First-principles data

With r2SCAN, we obtain for Ba1 La1 Li1 O6 W1 (space group #146) a total magnetic moment per atom of 0.00 μB per atom. With r2SCAN, we obtain for Cs3 Ni1 O4 (space group #121) a total magnetic moment per atom of 0.00 μB per atom. With PBE, we obtain for Ca2 Rh3 Sc1 (space group #166) a total magnetic moment per atom of 0.00 μB per atom. Calculations on MnOsAs (space group P-62m) with PBE yield a total magnetic moment per atom of 0.00 μB per atom. Calculations on Br4 Cu1 Ga1 (space group #82) with PBE yield a total magnetic moment per atom of 0.00 μB per atom. Calculations on As1 Ge1 La2 (space group #63) with r2SCAN yield a total magnetic moment per atom of 0.00 μB per atom. With r2SCAN+rVV10, we obtain for IrTe2 (space group P-3m1) a total magnetic moment per atom of 0.00 μB per atom. Calculations on B6 Fe1 V2 (space group #166) with PBE yield a total magnetic moment per atom of 0.00 μB per atom.